Within DFT-HSE06, ZrTi2Nb6 [Fmmm] is found to have a volume of 18.3 Å³ per atom. Within GAM, tetragonal Mg2In2Br5Cl [#139] is found to have a bulk modulus of 26 GPa. Within QSGW, H [Pa-3] (at 4 GPa) is found to have a computed band gap of 14.21 eV. In experiments on H2 (solid, P63/mmc) at ambient pressure, the optical gap is 11.1 eV (solid hydrogen, absorption edge, approximate). Within WC, Ba3SrGe2Te8 [Pm] is found to have a volume of 36.1 Å³ per atom. Within BEEF-vdW, monoclinic TiPtSSe3 [#6] is found to have a bulk modulus of 21 GPa. tetragonal Y3Ag2In [#123] was studied in SOGGA, where its volume equals 23.7 Å³ per atom. Within DFT-r2SCAN, monoclinic Ta3VC2 [#6] (keeping the Ta3NbC2 lattice) is found to have a computed band gap of 0.00 eV. La2GaSbTe6 [Cm] was studied in HSE06+D3(BJ) (remark: doubtful: this method may have relaxed the cell to another structure than the given one), where its computed band gap equals 0.65 eV. tetragonal Al2GeS [#122] was studied in DFT-r2SCAN, where its lowest optical phonon at the zone centre (negative if imaginary) equals 104.2 cm⁻¹. Within sX-LDA, CuAu-ordered copper aluminum selenide (+1.6% axial strain in the [110] direction) is found to have a computed smallest direct gap of 1.807 eV, an energy relative to the unstrained cell of 0.871 meV/atom and a uniaxial stress, positive in tension of 0.830 GPa. Measurements on unstrained CuAlSe2 (I-42d) find a band gap of 2.6 eV. orthorhombic B5N3As2 [#44] (keeping the B5N3P2 lattice) was studied in mBEEF (remark: doubtful), where its refractive index at 589 nm equals 2.649. monoclinic Ti4SiSn [#12] was studied in WC, where its computed band gap equals 0.00 eV. tetragonal Sr3CaCu2 [#123] was studied in SevenNet-0 (machine-learned potential), where its bulk modulus equals 22 GPa. Within DFT-r2SCAN, tetragonal Li2ClBr [#115] (external pressure of 1 GPa) is found to have a lowest optical phonon at the zone centre (negative if imaginary) of 87.58 cm⁻¹, a mean electronic relative permittivity of 2.579, a long-wavelength refractive index (mean over directions) of 1.606 and a birefringence (extraordinary less ordinary index) of -0.001. hexagonal TiPdAl [#194] was studied in EAM (force field), where its elastic constant C44 equals 12.93 GPa, its Poisson's ratio (Hill average) equals 0.372, its longitudinal speed of sound in a polycrystal equals 4.638 km/s, its transverse speed of sound in a polycrystal equals 2.091 km/s and its elastic Debye temperature equals 273.1 K. monoclinic AlGa3N3As [#8] (keeping the AlGa3N3P lattice) was studied in DFT-PBEsol, where its density of states within about 0.2 eV of the Fermi level equals 0.068 states/eV per atom. rhombohedral LuTiN2 [#166] (keeping the YTiN2 lattice) was studied in DFT-r2SCAN, where its lowest optical phonon at the zone centre (negative if imaginary) equals 142.7 cm⁻¹, its resistivity from phonons at 300 K (in the basal plane) equals 29.82 μΩ cm, its resistivity from phonons at 300 K (along c) equals 24.94 μΩ cm, its electron-phonon coupling constant λ equals 0.605 and its electrons' mean free path at 300 K equals 4.042 nm. Within PBEsol+D3(BJ), hexagonal CsCdP [#194] is found to have a mean electron mass of 0.06 electron masses. monoclinic MgCd2BiClI2 [#6] was studied in EV93, where its mean electron mass equals 0.15 electron masses. Within rVV10, triclinic Au2P2SeS3 [#1] is found to have a volume of 23.1 Å³ per atom. orthorhombic InGa2Al2P5 [#44] was studied in PET-OMAD-S (machine-learned potential), where its volume equals 21.2 Å³ per atom. Within DFT (LDA), trigonal ReWSe2Te2 [#156] (remark: doubtful: it includes the strain energy of another functional's geometry) is found to have an energy of formation of -0.12 eV per atom. Within DFT-r2SCAN, orthorhombic Al2PAsO8 [#65] is found to have a lowest optical phonon at the zone centre (negative if imaginary) of 192.3 cm⁻¹. Within PET-OMAD-S+D3(BJ) (machine-learned potential), rhombohedral ScLiTe2 [#160] is found to have a volume of 26.1 Å³ per atom.